Calculated properties

According to MACE-MPA-0 (machine-learned potential), V_Se× (next to 2 Al and 1 Ga) in a sheet of Al2InGaSe4 (vs. pure elements, 32 atoms/cell) has an energy of formation of 3.1 eV.

At the DFT (PBE) level, Ga_Al in ZnAl2 (P-3m1) (biaxially strained by -3% in the (0001) plane ({111} in cubic notation), 25% replaced by gallium) shows a density of states within about 0.4 eV of the Fermi energy of 0.358 states/eV per atom.

At the vdW-DF-cx level, a neutral Li interstitial in 1T-TiSe2 (P-3m1) (27-atom cell, Se-rich) shows an energy of formation of -1.6 eV.

According to WC, B20 PtAl(001) (9.8 Å thick film) has an E_vac − EF of 4.6 eV.

According to rVV10, a sheet of Ga2AsI (Cm) (1 layer) has a ΔEf of -0.2 eV/atom.

According to DFT-LDA, a two-dimensional structure of ReVS3Te (Pmn2_1) (layer count 1) (remark: doubtful) has an ionization energy of 4.8 eV.

At the DFT (PBEsol) level, Hf2ZrTiO8 (P-42m) shows a unit-cell parameter a of 5.037 Å and a lattice parameter c of 5.043 Å.

At the DFT (PBE) level, NaTl-type LiZn(111) (Fd-3m) (14.0 Å thick film) shows an E_vac − EF of 2.8 eV.

At the PET-OMat-S (machine-learned potential) level, Al substituting for Zn in CaZn2Sb2 (P-3m1) (1 in 12) shows a substitutional energy of 0.3 eV.

At the PET-MAD-S 1.6 (machine-learned potential) level, V_P× in CuPt-ordered GaP0.5As0.5 (vs. pure elements, 28 atoms/cell) shows an energy of formation of 3.7 eV.

At the EAM (force field) level, Al3Ag(111) (Pm-3m) (11.6 Å thick film) shows a surface energy γ of 1.0 J/m².

At the PBE+D3(BJ) level, a two-dimensional structure of TiSnS2Se2 (C2/m) (layer count 1) shows an E_vac − EF of 5.8 eV.

In the lab, Hf2Cu (I4/mmm) shows a = 3.164, c = 11.153 Å (C11b). According to r2SCAN meta-GGA, C11b Hf2Cu has a unit-cell parameter a of 3.150 Å and a lattice parameter c of 11.15 Å.

Experimentally, CuS2 (Pa-3) has a = 5.79 Å (pyrite, synthesized under high pressure). At the DFT (PBEsol) level, CuS2 (Pa-3) shows a unit-cell parameter a of 5.720 Å.

At the DFT (PBE) level, Al2GaB3N3P3(10-10) (P31m) (9.6 Å thick film) shows an average nearest-neighbor distance of 1.724 Å, a film thickness measured between the outermost atomic centers of 8.458 Å and a shortest interatomic distance d_min of 1.411 Å.

According to DFT (PBEsol), B20 MnSi(001) (P2_13) (4.5 Å thick film) has a density of states within about 0.2 eV of the Fermi energy of 0.643 states/eV per atom, a spin polarisation in the vicinity of the Fermi level of -25.86 % and a maximum local spin moment of 2.740 μ_B.

At the DFT-LDA level, V_N× (next to 3 Al and 3 Y) in YInAlN3 (P3m1) (24 atoms per supercell) shows a calculated largest gap near EF of 0.204 eV and a calculated energy gap between occupied and unoccupied states of 0.000 eV.

At the r2SCAN meta-GGA level, S_Te× (site 2 of 4) in Mg2Hg3STe4 (Cm) (vs. pure elements, 30 atoms/cell) (remark: doubtful: it includes the strain energy of another functional's geometry) shows an energy of formation of 0.0 eV.

At the PET-OMat-S (machine-learned potential) level, TiMnZnPb (Pmm2) shows a shear modulus (VRH average) of 25.82 GPa, a Hill-averaged Young's modulus of 68.73 GPa, a Poisson's ratio from the Hill-averaged bulk and shear moduli of 0.331, an isotropic aggregate VP of 3.425 km s⁻¹, a speed of sound (shear waves, polycrystal) of 1.721 km s⁻¹ and a ΘD (elastic) of 219.8 K.

At the MEAM (force field) level, Rh(111) (6.6 Å thick film) shows a surface energy γ of 2.6 J/m².

According to DFT (PBE), Zn substituting for Cu in ScCuOS (Pmm2) (25% Zn) has a unit-cell parameter a of 3.744 Å, a unit cell dimension b of 4.099 Å, a lattice parameter c of 3.963 Å, an avg. dopant–NN distance (4 neighbors) of 2.174 Å and a relative change in volume per atom of 0.923 %.

At the DFT (PBEsol) level, a (111)-cut slab of Pd (thickness ~9 Å, Co replacing the outermost Pd atoms) shows an E_vac − EF of 4.9 eV.

At the DFT (PBEsol) level, Ta2TiVC4 (C2/m) shows a unit-cell parameter a of 10.12 Å, a unit cell dimension b of 3.077 Å, a lattice parameter c of 5.328 Å, a density of 10.34 g/cm3, an average nearest-neighbor distance of 2.150 Å and an angle between the a and c axes of the conventional cell of 100.1 deg.

According to DFT (PBE), As_P (site 3 of 3) in Sr2Cu6P5 (I4/mmm) (10% As doping) has a density of states within about 0.4 eV of the Fermi energy of 0.232 states/eV per atom.

Experimentally, BP (F-43m) has a band gap of 2.0 eV (298 K). According to SCAN, BP (P6_3/mmc) has a calculated band gap of 0.3 eV.

According to DFT (PBE), Ti2CSi(100) (Pmn2_1) (4.5 Å thick film) has a surface energy γ of 2.3 J/m².

At the DFT-LDA level, Pb2SnSeTe2(10-10) (P-3m1) (7.8 Å thick film) shows a calculated band gap of 0.5 eV.

At the HSE06+D3(BJ) level, ZnGeN2(11-20) (R3m) (9.7 Å thick film) shows an ionization energy of 6.1 eV.

According to PBE0, a neutral H interstitial in Cs2AgYBr6 (Fm-3m) (30-atom cell) has a calculated largest gap near EF of 4.589 eV, a calculated energy gap between occupied and unoccupied states of 4.589 eV, a net μ_spin per cell of 1 μ_B and a maximum local spin moment of 0.777 μ_B.

At the PET-OMat-S (machine-learned potential) level, V_Pt× in fluorite-type PtAl2 (Fm-3m) (48-atom cell, Pt-rich growth conditions) shows an energy of formation of 3.6 eV.

According to DFT-LDA, In3P2As(11-20) (P3m1) (8.3 Å thick film) has a calculated band gap of 1.1 eV.

According to PET-MAD-S 1.6 (machine-learned potential), Hf3TaTi4Si8 (Pm) has a shear modulus (VRH average) of 94.77 GPa, a Hill-averaged Young's modulus of 233.8 GPa and a Poisson's ratio from the Hill-averaged bulk and shear moduli of 0.234.